Simulation summary

compound  symmetry  system  functional  strain energy per atom [meV per atom]  applied uniaxial stress (σ > 0 for tension) [GPa]
WSSe  P-3m1, #164  ε_[11-20] = +1.5%, uniaxial  optB88-vdW  2.697  2.818